crystal, case, functional, remark, ¹⁷O C_Q [MHz]
amorphous InGaZnO4 of low density (5.53 g/cm³), "O atom (bonded to 2 Ga and 1 Zn at 1.86 to 1.92 Å), defect-free, quenched sample 3", HSE06 on r2SCAN geometries, such values missed their lab check; a learned potential made the glass, 4.87